| crystal | space group | system | theory | remark | result |
|---|---|---|---|---|---|
| reaction TiCpCl3* + H* → TiCl3* + CpH* on N/Ti-terminated TiN(100) | - | - | rev-vdW-DF2 | this method missed its lab check; the saddle is only one stage's, and another may be higher; a lower minimum lies just before the saddle; DFT didn't follow the whole path | activation barrier from the separately adsorbed reactants 0.05 eV |
| the gas-phase dissociative electron attachment e⁻ + BCl2(NEtMe) → BCl(NEtMe)⁻ + Cl | - | - | ωB97M-V//ωB97X-D3(BJ) | not checked against measurements | thermochemical threshold energy at 0 K 4.60 eV |
| gaseous Sc(OMe)2 | - | name: dimethoxoscandium | CCSD(T)//ωB97X-D3(BJ) | not checked against measurements | vertical ionization energy 5.85 eV; adiabatic ionization energy 5.75 eV; vertical electron affinity 0.75 eV; adiabatic electron affinity 0.82 eV; anion vertical detachment energy 0.83 eV |
| β-Si₃N₄(0001) with surface group densities of 6.0 nm⁻² for OH and 6.0 nm⁻² for NH | - | etch step (*N)2(*NH)Si(OH) + HF(g) → (*N)2(*NH)SiF + H2O(g) (HF replacing OH, with a neighbouring group of the surface as the proton's relay), supercell cross-section 1.50 nm² | HSE06-D3(BJ)//r2SCAN+rVV10 | r2SCAN+rVV10 missed its lab check on barriers; a higher saddle may lie on the way; the saddle covers only a later part of the step; the surface is metastable, as it has a lower form | activation barrier (from the adsorbed state) 1.90 eV; transition-state energy (relative to the separated reactants) 1.38 eV |
| hafnon (HfSiO₄) | - | P(Si), total magnetization (μB): 0 for q = -1, 1 for q = -2 | HISS | it has rearranged away from the named sites; one charge is never the lowest (negative U); such values missed their lab check | vertical photoionization energy (electron release from charge -2) 2.87 eV; vertical emission energy if radiative (hole capture at charge -2) 5.34 eV |
| gas-phase reaction MgCpF → MgCp + F | - | - | a collision-limit estimate on PBE0-D3(BJ) | not checked against measurements | log10 of an upper bound on the high-pressure rate constant in s⁻¹ (200 °C) -45.8; log10 of an upper bound on the high-pressure rate constant in s⁻¹ (300 °C) -34.8; log10 of an upper bound on the high-pressure rate constant in s⁻¹ (400 °C) -27.2 |
| NiAl | Pm-3m | pair of off-center substitutional C atoms on Ni sites, CsCl-type host, 108 lattice sites per supercell, C atoms separated by 2.97 Å and their sites by 4.05 Å, 2 host atoms adjacent to both, each C surrounded by 1 Ni and 4 Al | RPBE on rescaled r2SCAN geometries | not checked against measurements; the lone C has another site of nearly the same energy; may include binding to the vacancy beside C | binding energy (positive if they attract) 0.195 eV |
| a 5-layer stack of WSe2 in AbA CaC AcA CbC BcB stacking | - | sites lettered from the bottom, anions in capitals | optB86b-vdW | not checked against measurements | mean electrostatic potential at layer 2's atoms minus layer 1's (from the bottom) 57.7 mV; mean electrostatic potential at layer 3's atoms minus layer 2's (from the bottom) 0.1 mV; mean electrostatic potential at layer 4's atoms minus layer 3's (from the bottom) -49.2 mV; mean electrostatic potential at layer 5's atoms minus layer 4's (from the bottom) -9.8 mV |
| H_i in a-In-Ga-Zn-O (In:Ga:Zn = 2:1:2) | - | S2 (161-atom structural model) | r²SCAN | a learned potential made the glass; not checked against measurements | mean energy over all O sites, relative to the most stable form found (charge +1) 0.98 eV; standard deviation of the energy over all O sites (charge +1) 0.38 eV |
| HCl adsorbed on bare zinc-blende ZnS(110) | - | intact molecule, surface coverage 0.82 nm^-2 | r2SCAN+rVV10 | - | deformation energy of the surface 0.16 eV; deformation energy of the adsorbate 0.07 eV; interaction energy of the deformed adsorbate and surface -0.82 eV; nonlocal dispersion term of the adsorption energy -0.14 eV; zero-point energy change on adsorption 0.04 eV; highest harmonic wavenumber of the adsorbate 2024 cm-1 |
| *CH₃CHCH → *CH₂CHCH + *H on t-MoSi₂(112) (tetragonal phase, Si-terminated) | - | - | optB88-vdW//rev-vdW-DF2 | not checked against measurements | reaction energy (each species adsorbed separately) -0.28 eV |
| ZrBe2 | P6/mmm | - | r²SCAN | not checked against measurements; the lattice has imaginary phonons at 295 K in one or more functionals | ballistic conductance per area (across the (0001) plane) 0.940 ×10¹⁵ S/m²; ballistic conductance per area (across the (10-10) plane) 0.641 ×10¹⁵ S/m²; ballistic conductance per area (across the (11-20) plane) 0.660 ×10¹⁵ S/m²; ballistic conductance per area (across the (10-11) plane) 0.835 ×10¹⁵ S/m²; ballistic conductance per area (mean over all planes) 0.770 ×10¹⁵ S/m² |
| MgIn₃ | Pm-3m | - | PBEsol + Boltzmann transport with electron-phonon scattering | the same calculation in r2SCAN missed its lab check | phonon-limited resistivity at 295 K 7.41 μΩ cm; electron mean free path at 295 K, as ρλ over the phonon-limited resistivity 12.6 nm |
| gaseous SiPh(OMe)3 | - | name: trimethoxy(phenyl)silane | PBE0-D3(BJ)//ωB97X-D3(BJ) | not checked against measurements | vertical ionization energy 8.99 eV; adiabatic ionization energy 8.61 eV |
| initially bare Ge(100), with buckled dimers (p(2×2)), after adsorbing 12.5 F per nm² | - | removal of one surface atom as GeF2(g), 1.28 nm² cell | r2SCAN+rVV10 | not checked against measurements; a rebuilt layer, which a real surface needn't reach; an upper bound | removal energy (at the easiest site found, with any ligands taken from the surface) 1.91 eV |
| oxygen impurity at the Σ5 (210)[001] symmetric tilt boundary in fcc copper | - | interstitial impurity, 7.0 impurity atoms per nm² | PBEsol + Landauer transport | the same calculation in r2SCAN missed its lab check on pure metals' clean boundaries | specific resistance added to the clean boundary's 1.01 fΩ m²; specific resistance 1.15 fΩ m²; mean electron reflection probability 57.1 %; Landauer conductance per area 0.4978 ×10¹⁵ S/m² |
| TiSi | Pnma | Bᵢ diffusion, ∥ [010] (fastest axis), P_B₂H₆ = P_H₂ = 1 bar, dilute behavior assumed, formation of compound phases excluded | PBEsol + harmonic transition-state theory on rescaled r2SCAN geometries and vibrations | not checked against measurements; beyond the dilute limit, so only a formal value | log10 of the permeability in atoms/(m s) (800 °C) 13.2 |
| Hg₃Tl | Pm-3m | r2SCAN-optimized geometry | LAK + Boltzmann transport with a constant relaxation time | the same calculation in r2SCAN missed its lab check on Hall coefficients for a constant mean free path | ordinary weak-field Hall coefficient at 295 K (negative if electron-like) -4.56 ×10⁻¹⁰ m³/C |
| a-Al₂O₃ with an OH site density of 7.2 sites/nm² | - | methoxytrimethylsilane adsorbed, simulation cell cross-section 1.11 nm² | r2SCAN+rVV10 | not checked against measurements; one patch of a glass that a learned potential made; the slab has a lower form | molecular adsorption energy (negative if bound) -1.19 eV |
| Cu₂O(100) with a bridging OH density of 5.6 nm⁻², as a model of the native oxide on Cu | - | RuO4 adsorbed, simulation cell cross-section 1.43 nm² | transition-state theory on HSE06-D3(BJ)//r2SCAN+rVV10 | not checked against measurements; an electron probably moves on adsorption; its electronic state is in doubt | Arrhenius activation energy of molecular desorption (250 °C) 1.38 eV; log10 of the rate constant of molecular desorption in s⁻¹ (150 °C) -0.5; log10 of the rate constant of molecular desorption in s⁻¹ (250 °C) 2.7; log10 of the rate constant of molecular desorption in s⁻¹ (350 °C) 4.8; log10 of the rate constant of molecular desorption in s⁻¹ (450 °C) 6.3 |
| V_O defect in the interface region of a-Al₂O₃ on a-InGaZn₄O₇ | - | distance from interface 2 into the amorphous InGaZn₄O₇: 0.2 Å | HSE06 | one site in one model; the glass itself may hold the carrier; a lower structure may be missing; this method missed its lab check | transition level above valence band of amorphous InGaZn4O7 (+2/0) 2.40 eV |
| amorphous indium gallium zinc oxide with an atomic ratio of In:Ga:Zn = 3:1:2 | - | In atom (bonded to 5 O at 2.02 to 2.23 Å), quenched, defect-free, sample ID 3 | r2SCAN with semicore states | such values missed their lab check, which had only other elements; a learned potential made the glass | quadrupole coupling C_Q of ¹¹⁵In -202 MHz |
| CH₃OH* → CH₂OH* + H* on ethylbenzene-precovered Ru(10-15) (1.8 molecules/nm²) | - | 1.69 nm² cell, PhEt: ethylbenzene | r2SCAN+rVV10//rev-vdW-DF2 | the same calculation in rev-vdW-DF2 missed its lab check on clean surfaces' barriers | activation barrier from the adsorbed reactant 0.47 eV; reverse activation barrier from the separately adsorbed products 0.85 eV |
| clean iridium (111) surface | - | reaction Pt(MeCp)Me3 → C9H15Pt* + H* (dissociative adsorption), periodic surface cell, 1.02 nm² | r2SCAN+rVV10 | - | zero-point correction to the activation barrier (from the adsorbed state) -0.15 eV; zero-point correction to the transition-state energy (relative to the separated reactants) -0.15 eV; zero-point correction to the adsorption energy before reaction -0.01 eV; zero-point correction to the reaction energy (from the separated reactants to the product) -0.15 eV |